Simulation summary

slab model of the orthorhombic Pca21 Hf0.5Zr0.5O2 (001) surface (free-standing, 6 cation layers), polar axis c, Hf and Zr in alternate planes, at +1.5% biaxial strain, with 1 × (OH⁻ added on the positive face and H⁺ added on the negative face) per 27 Å² cell by r2SCAN+rVV10 (remark: not checked against measurements) -> bond length averaged over cation layer 1 counting inward from the face toward which the polarization points 2.091 Å, bond length averaged over cation layer 2 counting inward from the face toward which the polarization points 2.157 Å, bond length averaged over cation layer 3 counting inward from the face toward which the polarization points 2.153 Å, bond length averaged over cation layer 4 counting inward from the face toward which the polarization points 2.152 Å, bond length averaged over cation layer 5 counting inward from the face toward which the polarization points 2.149 Å, bond length averaged over cation layer 6 counting inward from the face toward which the polarization points 2.108 Å
a free-standing (110) film of 8 cation layers cut from monoclinic (P21/c) ZrO2, with 3 H2O taken up on each face per 39 Å² cell by r2SCAN+rVV10 (remark: not checked against measurements) -> average bond length d_avg in cation layer 1 from the surface (mean of both sides of the slab) 2.142 Å, average bond length d_avg in cation layer 2 from the surface (mean of both sides of the slab) 2.144 Å, average bond length d_avg in cation layer 3 from the surface (mean of both sides of the slab) 2.146 Å, average bond length d_avg in cation layer 4 from the surface (mean of both sides of the slab) 2.146 Å
a free-standing (111) film of 5 cation layers cut from non-polar orthorhombic (Pbcn) HfO2, indexed on a 4.9 × 5.7 × 5.2 Å cell, at +3% biaxial strain, bare by r2SCAN+rVV10 (remark: not checked against measurements) -> average bond length d_avg in cation layer 1 from the surface (mean of both sides of the slab) 2.052 Å, average bond length d_avg in cation layer 2 from the surface (mean of both sides of the slab) 2.097 Å, average bond length d_avg in cation layer 3 from the surface (mean of both sides of the slab) 2.097 Å
substrate-free ultrathin film of anatase-type TiO2 (parent space group I41/amd, (001) orientation, 6 cation layers), 2×2 cell, with 1 × (O replaced by 2 Cl) on each face per 57 Å² cell by r2SCAN+rVV10 (remark: not checked against measurements) -> average bond length d_avg in cation layer 1 from the surface (mean of both sides of the slab) 1.930 Å, average bond length d_avg in cation layer 2 from the surface (mean of both sides of the slab) 1.941 Å, average bond length d_avg in cation layer 3 from the surface (mean of both sides of the slab) 1.945 Å
unsupported ultrathin film of alpha-phase Ga2O3 (corundum, R-3c) consisting of 4 cation layers parallel to (0001), hkl relative to a 5.0 Å × 5.0 Å × 13.4 Å cell, unpassivated by r2SCAN+rVV10 (remark: not checked against measurements) -> average bond length d_avg in cation layer 1 from the surface (mean of both sides of the slab) 1.889 Å, average bond length d_avg in cation layer 2 from the surface (mean of both sides of the slab) 1.993 Å
a free-standing (0001) film of 10 cation layers cut from layered hexagonal (P63/mmc) GaN, indexed on a 3.3 × 3.3 × 4.7 Å cell, bare by r2SCAN+rVV10 (remark: not checked against measurements) -> average bond length d_avg in cation layer 1 from the surface (mean of both sides of the slab) 1.933 Å, average bond length d_avg in cation layer 2 from the surface (mean of both sides of the slab) 1.943 Å, average bond length d_avg in cation layer 3 from the surface (mean of both sides of the slab) 1.941 Å, average bond length d_avg in cation layer 4 from the surface (mean of both sides of the slab) 1.940 Å, average bond length d_avg in cation layer 5 from the surface (mean of both sides of the slab) 1.940 Å
unsupported ultrathin film of alpha-phase Al2O3 (corundum, R-3c) consisting of 8 cation layers parallel to (01-12), indices for (a, b, c) = (4.8, 4.8, 13.0) Å, 1 NH3(ads) per 24 Å² on each side by r2SCAN+rVV10 (remark: not checked against measurements) -> average bond length d_avg in cation layer 1 from the surface (mean of both sides of the slab) 1.882 Å, average bond length d_avg in cation layer 2 from the surface (mean of both sides of the slab) 1.908 Å, average bond length d_avg in cation layer 3 from the surface (mean of both sides of the slab) 1.894 Å, average bond length d_avg in cation layer 4 from the surface (mean of both sides of the slab) 1.899 Å